Simulation summary

HISS run on O interstitial defect in a low-density amorphous InGaZnO4 network (5.53 g cm⁻³), at a site where it rests at charge 0 as a peroxide ion, with O bonded to Zn at 1.89 Å, In at 2.10 Å, and O bonded to Ga at 1.88 Å, Zn at 2.13 Å, Fermi level at the conduction band minimum, against ½O2 (remark: a learned potential made the glass; not checked against measurements, and a related check on crystals missed; one site in one model) finished: defect formation energy, q = 0 = 0.89 eV
r2SCAN+rVV10 run on (101) face of alpha-cristobalite SiO2 carrying 4.9 hydroxyls per square nanometre as single silanols, N atom (in C8H19MoN2O; bonded to C and Mo) of the adsorbed product of the step O-Mo(NtBu)2(NMe2)* + H2O → O-Mo(NtBu)2(OH)* + HNMe2 (earlier: Mo(NtBu)2(NMe2)2 binds at O-H and loses NMe2 as HNMe2), adsorbate coverage of 0.61 per nm² (remark: the product may have lower forms) finished: N–C bond length = 1.44 Å, N–Mo bond length = 1.72 Å, height above the topmost non-hydrogen atom of the adsorbate-free surface = 1.9 Å